Calculated properties

At the SevenNet-0 (machine-learned potential) level, CuAl4 in R-3m (remark: doubtful: it relaxed to a cell whose proportions differ from the given one's by over 8%) shows a volume per atom of 15.5 Å^3/atom.
According to DFT (r2SCAN), the (100) surface of SrPtGe3 in I4mm (9.0 Å film) (remark: doubtful) has a density of states within about 0.2 eV of the Fermi energy of 0.348 states/eV per atom.
At the DFT (PBEsol) level, Ru3Pd4 in C2/m shows a calculated bandgap of 0.00 eV.
At the MS-PBEl level, a Re-on-Si substitution (ReSi) in B2 RuSi (1 in 16) shows a density of states within about 0.4 eV of the Fermi energy of 0.212 states/eV per atom, a spin polarisation in the vicinity of the Fermi level of 18.76 %, a total spin magnetic moment of the cell of 2.194 μB and a largest local magnetic moment (spin contribution) of 1.555 μB.
According to DFT (r2SCAN), an Ir-on-Ru substitution (IrRu) in SrRu2P2 in I4/mmm (1 in 10) has a substitution energy E_sub of 0.03 eV.
At the PET-OMat-S (machine-learned potential) level, an As-on-Si substitution (AsSi) in CaRhSi in P4/nmm (1 in 8) shows a substitution energy E_sub of 0.00 eV.
At the PBEsol+DMFT level, an Al-on-Ni substitution (AlNi) in ZrNiSi in P4/nmm (1 in 8) shows a maximum long-time d-shell magnetic moment in the paramagnetic phase of 0.095 μB and a maximum short-time (τ = 0) d-shell moment of 0.999 μB.
According to DFT (PBEsol), ZrCoHg in P-62m has a single-crystal elastic constant C13 of 133.8 GPa, a single-crystal elastic constant C33 of 162.6 GPa, a single-crystal elastic constant C44 of 76.57 GPa, a maximum zone-centre phonon frequency ω_max of the modelled cell of 223.7 cm^-1 and a Voigt-Reuss-Hill Poisson ratio ν_VRH of 0.414.
According to rVV10, a two-dimensional structure of BSe in P-3m1 (1 layer) has an average electron effective mass of 0.35 m0.
At the PBEsol+D3(BJ) level, a neutral Cs vacancy (VCs) in CsLaSTe in R3m (28-atom cell, from the pure elements) (remark: doubtful: it includes the strain energy of another functional's geometry) shows a defect formation enthalpy ΔH_f of 3.34 eV.
According to HISS, the (11-20) facet of SrMg2As2 in P-3m1 (17.6 Å film) has a calculated direct band gap of 2.256 eV.
According to HISS, CoCl3 in P-31m has a calculated bandgap of 3.96 eV.
According to DFT (r2SCAN), Nb substituting for Si in Cr3Si in Pm-3n (1 in 8) has a substitution energy E_sub of 3.30 eV.
According to HISS, YGe3 in Cmcm has a calculated bandgap of 0.00 eV.
At the r²SCAN+rVV10 level, ZrSSe in P2/m shows a volume per atom of 24.3 Å^3/atom.
At the DFT (r2SCAN) level, an Ag-on-Al substitution (AgAl) in Ta4AlC3 in P6_3/mmc (25% Ag) shows a density of states within about 0.4 eV of the Fermi energy of 0.311 states/eV per atom.